* cubic F₃GaMg (Pm3̄m): rev-vdW-DF2 magnetization M 0.00 μ_B/atom
* cubic magnesium silicide (Mg₂Si) (Fm3̄m): PET-OMAD temperature derivative of pressure at constant volume and 300 K from a machine-learned interatomic potential 2.51 MPa/K
* tetragonal Al₄RhSi₂Sr (P4/mmm): DFT (r2SCAN) formation energy -0.58 eV per atom
* triclinic AgScCr₂O₈·2H₂O (P1̄): hybrid DFT (HSE06) calculated direct gap Eg^dir 2.79 eV
* tetragonal Cu₂KSe₂ (I4/mmm): DFT (r2SCAN) r2SCAN resistivity of a square wire of width 8 nm at room temperature 50.0 micro-ohm cm
* monoclinic potassium hydrosulfide (KHS) (P2₁/m): rev-vdW-DF2 atomic volume 22.6 A^3/atom
* TlGeClF2 (P21/m): DFT (PBE) formation energy -1.68 eV per atom
* hexagonal B₄TiY (P6/mmm): DFT (r2SCAN) atomic volume 10.2 A^3/atom
* fergusonite YNbO4 (C2/c), temperature: 600: Boltzmann equation in PET-MAD, on a structure that the potential relaxed and DFT didn't mean LTC at 600 K (phonon Boltzmann equation, machine-learned force field) 2.74 W m⁻¹ K⁻¹, κL along the highest-κL direction (BTE, MLIP, 600 K) 3.32 W m⁻¹ K⁻¹, lattice contribution to the thermal conductivity at 600 K, minimized over direction (Boltzmann equation, ML interatomic potential) 2.11 W m⁻¹ K⁻¹, highest-to-lowest directional ratio of lattice thermal conductivity κl at 600 K obtained by solving the BTE with a machine learning potential (MLP) 1.57, orientation-averaged phonon thermal conductivity at 600 K excluding phonon-isotope scattering (BTE with MLIP force constants) 2.74 W m⁻¹ K⁻¹, MLIP-BTE average phonon linewidth normalized by frequency at 600 K 5.4 %
* hexagonal MoN₂Zn (P6₃mc): DFT (r2SCAN) calculated E_gap 0.27 eV
* multilayer CO₂Ti₂ MXene: hybrid DFT (HSE06) calculated E_gap 0.80 eV
* CsLi2TlI4 (P-4m2): the Bethe-Salpeter equation (on r²SCAN's bands) lowest singlet exciton binding energy from the Bethe–Salpeter equation 0.502 eV, exciton singlet–triplet splitting 75.6 meV